Computed values

Compound, Theory, Remark, Fragmentation energy at 0 K [eV]
the gas-phase dissociation IrHCl2⁻ → IrCl2 + H⁻, ωB97M-V//ωB97X-D3(BJ), not checked against measurements, 4.85